Computed values

Formula & Space group & Case & Method & Remark & Result \\
\hline
AlCo$_{5}$ & P4/mmm, #123 & - & r2SCAN & doubtful: the cell is unstable against strain in DFT & compression modulus 188 GPa \\
MgSn5Se6 & C2/m & +3.6% shear strain between [100] and [010] & HSE06 & - & mean nearest-neighbour (NN) spacing 2.824 angstrom; minimum first-shell distance around Se 2.734 angstrom; maximum distance from Se to its first-shell neighbors 3.306 angstrom \\
Pb3Be3S2Se4 & Cm & - & PBEsol & - & enthalpy of formation -0.50 eV per atom \\
C$_{6}$H$_{5}$I$_{2}$N & P2$_{1}$2$_{1}$2$_{1}$, #19 & +1% (010) biaxial strain & CHGNet 0.3.0+D3(BJ) (machine-learned potential) & doubtful: it relaxed to a cell whose proportions differ from the given one's by over 8% & E(ε) − E(0) 0.076 meV/atom; half-trace of the in-plane stress tensor (compression negative) 0.077 GPa \\
Pb$_{4}$MgS$_{2}$Se$_{3}$ & R3m, #160 & - & PBEsol & - & calculated energy gap 0.65 eV \\
CaSnTeO6 & P312 & - & r2SCAN & - & hole effective mass m$_{h}$* harmonically averaged over directions 3.550 m0 \\
Ni$_{6}$PtGe & P$\bar{6}$m2, #187 & opposite spins on successive (0001) layers & PBEsol & - & electronic density of states near the Fermi level (within about 0.2 eV) 1.526 states/eV per atom; near-E$_{F}$ spin polarization -39.33 %; largest atomic spin magnetic moment 0.300 μB; energy with respect to the ferromagnetically initialized state 0.00 meV per Ni atom \\
CoPd5 & P-6m2 & +1.6% biaxial strain in the (0001) plane & LDA & - & electronic density of states near the Fermi level (within about 0.2 eV) 1.528 states/eV per atom; near-E$_{F}$ spin polarization -34.45 %; largest atomic spin magnetic moment 2.010 μB; orbital contribution to the magnetic moment of the most magnetic element 0.135 μB \\